{"formula": "orthorhombic silver antimony disulfide (AgSbS2)", "sg": "#62", "xc": "BEEF-vdW", "hole effective mass mh* harmonically averaged over directions [m₀]": 1.454}
{"formula": "tetragonal Zn2AlPN4", "sg": "#82", "xc": "GGA-PBEsol", "hole effective mass mh* harmonically averaged over directions [m₀]": 1.138, "G_Hill [GPa]": 109.2, "Young's modulus (Voigt–Reuss–Hill average) [GPa]": 277.2, "second-order elastic constant C11 [GPa]": 292.7, "second-order elastic constant C12 [GPa]": 143.6}
{"formula": "Cd2In3GaO8", "sg": "R-3m", "xc": "EV93", "remark": "doubtful", "hole effective mass mh* harmonically averaged over directions [m₀]": 1.721}
{"formula": "orthorhombic K2PtSe2", "sg": "#36", "xc": "r²SCAN", "remark": "doubtful", "hole effective mass mh* harmonically averaged over directions [m₀]": 2.252}
{"formula": "tetragonal MgBe2HgTe4", "sg": "#111", "xc": "r2SCAN+D3(BJ)", "hole effective mass mh* harmonically averaged over directions [m₀]": 0.258}
{"formula": "B5N2P2As", "sg": "Cm", "xc": "HSE", "remark": "doubtful", "hole effective mass mh* harmonically averaged over directions [m₀]": 0.328}
{"formula": "AgYS2", "sg": "I41/amd", "xc": "r²SCAN", "hole effective mass mh* harmonically averaged over directions [m₀]": 0.502}
{"formula": "CsBaHgSb", "sg": "F-43m", "xc": "vdW-DF3-opt2", "hole effective mass mh* harmonically averaged over directions [m₀]": 0.366, "G_Hill [GPa]": 12.80, "Young's modulus (Voigt–Reuss–Hill average) [GPa]": 32.37, "second-order elastic constant C11 [GPa]": 35.19, "second-order elastic constant C12 [GPa]": 16.76}